Computed values

Formula & Space group & Functional & Mean separation ⟨d⟩ between bromine and its 4 closest neighbors [Å] \\
\hline
Na$_2$InSbI$_3$Br$_3$ & P1 & r2SCAN & 3.091 \\
Na2AgTlBr2Cl4 & P1, triclinic & r2SCAN & 2.871 \\
Na2TlBiIBr5 & P1 & r2SCAN & 3.064 \\